DFT results

Calculations on NaMnBrCl2 in Cmcm with r²SCAN+SOC yield a magnetic anisotropy constant of 0.068 MJ/m³ and a magnetic anisotropy energy of 0.049 meV per magnetic atom.